Simulation summary

harmonic transition-state theory on optB88-vdW//rev-vdW-DF2 gives the reaction Cu(hfac)(vtms)* → Cu(hfac)* + vtms* on Al-terminated θ-CuAl2(001) precovered with 5.5 C2H5 per nm² (1.83 nm² cell, hfac: hexafluoroacetylacetonate, vtms: vinyltrimethylsilane, SiC5H12) (remark: the same calculation in rev-vdW-DF2 missed its lab check on clean surfaces' barriers; the surface itself rearranges; no saddle was found on the path; may be too fast, as any rise to the separated fragments isn't counted) a log10 of the reaction probability per collision from the gas (300 °C, if the layer doesn't block it) of -4.2.